- Ca3SeS2 (Immm): r2SCAN mean electron effective mass 0.42 m_e
- Ag2HgCdF8 (F222): r2SCAN mean electron effective mass 7.70 m_e
- La2ZnRuO6 (P2_1/m): r2SCAN mean electron effective mass 11.00 m_e
- Li2Tl3Br5 (Immm): r2SCAN+rVV10 mean electron effective mass 0.43 m_e